With r2SCAN+SOC, we obtain for AgGe4La2Pt3 (space group P-4m2) a density of states within about 0.4 eV of the Fermi energy of 0.433 states/eV per atom.
With GGA-PBEsol, we obtain for Ga3Y4Zn (space group Pmm2) a density of states within about 0.4 eV of the Fermi energy of 0.985 states/eV per atom.
With HSE06, we obtain for Zn incorporated on the Ni sublattice (Zn_Ni) (next to 8 Ni and 4 V) in Ni5V4 (space group I4/mmm) (1 out of 15) a density of states within about 0.4 eV of the Fermi energy of 0.671 states/eV per atom.
Calculations on Ca2Ag2Al3 (space group C2/m) with MS1 yield a density of states within about 0.4 eV of the Fermi energy of 0.461 states/eV per atom.
Calculations on S incorporated on the B sublattice (SB) in ReB2-type B2W (space group P6_3/mmc) (1 out of 16) with r2SCAN+rVV10 yield a density of states within about 0.4 eV of the Fermi energy of 0.232 states/eV per atom.
With GGA-PBEsol, we obtain for CuNi5Te8 (space group I-4m2) a density of states within about 0.4 eV of the Fermi energy of 0.615 states/eV per atom.
With N12, we obtain for Ag3Al (space group C2/c) a density of states within about 0.4 eV of the Fermi energy of 0.290 states/eV per atom.
With HSE06, we obtain for neutral antisite Ta on the Ni sublattice (TaNi) in Al5Ni2TaTi2 (space group P4/mbm) (40-atom simulation cell) a density of states within about 0.4 eV of the Fermi energy of 0.434 states/eV per atom.
Calculations on Li substituting for Pd (next to 4 La and 8 Pd) in LaPd6Bi (space group P4/mmm) (1 in 24) with r²SCAN yield a density of states within about 0.4 eV of the Fermi energy of 0.353 states/eV per atom.
With LDA, we obtain for neutral antisite vanadium on the Ti sublattice in CTi2V (space group P6_3/mmc) (32-atom simulation cell) (remark: doubtful: the cells may differ in a second way, such as a distortion that only some of them made, so their differences needn't come from the stated change) a density of states within about 0.4 eV of the Fermi energy of 1.052 states/eV per atom.
Calculations on K substituting for Ba in Ba2IrO4 (space group I4/mmm) (1 in 10) with r2SCAN+SOC yield a density of states within about 0.4 eV of the Fermi energy of 0.413 states/eV per atom.
With GGA-PBEsol, we obtain for a neutral Ba vacancy (site 2 of 2) in Ba3YHf2O9 (space group P-3m1) (30-atom cell) a density of states within about 0.4 eV of the Fermi energy of 0.874 states/eV per atom.
With GFN1-xTB (tight binding), we obtain for C2Ge2Si3Sn (space group P3m1) a density of states within about 0.4 eV of the Fermi energy of 0.143 states/eV per atom.
Calculations on GeS6SiSr2 (space group Fm-3m) with mBEEF yield a density of states within about 0.4 eV of the Fermi energy of 0.495 states/eV per atom.
With MS-PBEl, we obtain for Hf2N3Ti2 (space group P-1) a density of states within about 0.4 eV of the Fermi energy of 0.416 states/eV per atom.
Calculations on neutral antisite Ni on the Cr sublattice (NiCr) in L12 CrNi3 (32-atom simulation cell) with HSE06 yield a density of states within about 0.4 eV of the Fermi energy of 0.364 states/eV per atom, a degree of spin polarisation around E_F of 14.95 %, a net μ_spin per cell of 36.67 μB and a largest local magnetic moment (spin contribution) of 3.205 μB.